Computed values

Compound; Space group; Functional; Cell length a [Å]; Cell parameter along the c axis [Å]; Calculated density [g/cm3]; Mean distance to the closest neighbouring atom [Å]
CdMgSeTe; P3m1, trigonal; PBEsol; 4.423; 7.204; 4.670; 2.641